r2SCAN meta-GGA gives ThCu₄Hg (F4̄3m, #216) a formation energy of -0.18 eV per atom. r2SCAN+rVV10 gives the (40-1) surface of beta-TeI (C2/m) a surface formation energy of 0.17 J/m². r2SCAN meta-GGA gives ZrTi₂Al (Amm2, #38) a largest atom-resolved magnetic moment of 0.51 Bohr magnetons, a magnetization of 0.00 T and an absolute value of the spin polarization at E_F of 0.00 %. derived from the RPA on the spins' coupling (on r2SCAN+U's orbitals) predicts that NiTiTeO₆ (P3̄1c, #163) has a RPA stabilization energy of the lowest antiferro- or ferrimagnetic order over FM of 3 meV per magnetic atom. r2SCAN meta-GGA gives Y₃IrO₆ (R3̄, #148) a B_0 of 104 GPa. r2SCAN meta-GGA predicts that K₂Mg₂Si₂O₇ (P3̄1m, #162) has a formation energy of -2.83 eV per atom. r2SCAN meta-GGA predicts that ZrNiGa (P6̄2m, #189) has a B_0 of 154 GPa. HSE06 hybrid DFT gives SbAsTe3 (C2/m) a theoretical E_g of 0.49 eV. r2SCAN meta-GGA gives YMnPb₂ (Pbam, #55) a formation energy of -0.33 eV per atom. r2SCAN+U+rVV10 with independent particles and r2SCAN+U+rVV10's gap predicts that CuMnO2 (C2/m) (gap: own, wavelength: 589, thickness: 500) has a polarization anisotropy of the absorption onset of 0.17 eV, an optical absorption coefficient α at 589 nm of 11.74 per μm, a maximum theoretical power conversion efficiency (PCE) of a solar absorber layer 500 nm thick of 25.2 % and an IPA optical dielectric constant of 6.95. derived from the RPA on the volume (on r2SCAN's orbitals) predicts that SiP₂O₇ (P2₁/c, #14) has a density (RPA) of 3.562 g cm⁻³. Experimentally, it has a density of 3.046 g/cm³ (AIII, monoclinic, single crystal, X-ray density, X-ray diffraction). r2SCAN meta-GGA gives the (001) surface of Mn3Fe (Immm) a surface formation energy of 2.14 J/m². G0W0 from HSE06 gives AgZn₂AlS₄ (I4̄2m, #121) a minimum direct energy gap E_g from HSE06-based G₀W₀ of 3.66 eV and an excess of the smallest direct quasiparticle bandgap over the fundamental one in one-shot GW from HSE06 of 0.00 eV. r2SCAN meta-GGA gives Ca₂CuGe₂ (C2/m, #12) a phonon-limited resistivity at 300 K along the most conductive direction (r2SCAN) of 20.18 μΩ-cm, a ratio of the largest to the smallest principal resistivity calculated with r2SCAN of 2.70, a phonon-limited resistivity at 77 K from the Ziman formula (r2SCAN) of 4.95 μΩ-cm, a temperature coefficient of resistivity (TCR) due to electron-phonon scattering at 300 K, calculated with r2SCAN of 0.359 % per K, a τ_Drude (300 K, r2SCAN) of 14.6 fs and a r2SCAN plasma frequency of 3.31 eV. r2SCAN meta-GGA gives the (110) ZnRuO₄ surface (P2/c, #13) a work function of 6.34 eV. PBEsol+DMFT at 600 K with a fixed double counting, paramagnetic predicts that TiPtAl (P6₃/mmc, #194) has an E_g (DMFT, paramagnetic) of 0.0 eV, a mass enhancement m*/m from DFT+DMFT of 1.25, a γ_DMFT per f.u. of 6.5 mJ/(mol K²), an instantaneous on-site magnetic moment m_inst (DMFT) of 1.628 Bohr magnetons and a long-lived local magnetic moment (DMFT) of 0.27 Bohr magnetons.